First-principles data

A free-standing 2D crystal of Bi₂SeTe₂ (bilayer, one layer rotated by 180°, Te directly above Te) was studied in r2SCAN+D3(BJ), where its unit-cell parameter a equals 4.297 Å, its average nearest-neighbor distance equals 3.018 Å, its vertical distance between the top and bottom atoms equals 17.74 Å and its vertical separation of the two layer centers equals 10.34 Å.

A free-standing 2D crystal of TlGaSeTe was studied in PBE+D3(BJ), where its unit-cell parameter a equals 4.063 Å, its average nearest-neighbor distance equals 2.656 Å and its vertical distance between the top and bottom atoms equals 5.305 Å.

Within DFT (PBEsol), ScTaRuFe [P4mm] is found to have a unit-cell parameter a of 3.089 Å, a length of lattice vector c of 6.242 Å, a mass per unit volume of 10.67 g/cc, an average nearest-neighbor distance of 2.648 Å and an average distance from Ta to its 8 nearest neighbors of 2.635 Å.

Within PBE+D3(BJ), a free-standing 2D crystal of LaLuGeI₂ (double layer, interlayer rotation 180°, I at the Lu top site) is found to have a unit-cell parameter a of 4.274 Å, an average nearest-neighbor distance of 3.025 Å, a vertical distance between the top and bottom atoms of 17.79 Å and a vertical separation of the two layer centers of 10.56 Å.

InGaS2 [Pmn21] was studied in DFT (PBEsol), where its unit-cell parameter a equals 3.797 Å, its unit cell dimension b equals 10.20 Å, its length of lattice vector c equals 4.358 Å, its mass per unit volume equals 4.891 g/cc, its average nearest-neighbor distance equals 2.432 Å and its average distance from S to its 3 nearest neighbors equals 2.462 Å.

Within r2SCAN meta-GGA, KAlF₄ (potassium tetrafluoroaluminate) [I-4m2] is found to have a unit-cell parameter a of 7.148 Å, a length of lattice vector c of 3.555 Å, a mass per unit volume of 2.597 g/cc, an average nearest-neighbor distance of 1.866 Å and an average distance from K to its 8 nearest neighbors of 2.761 Å.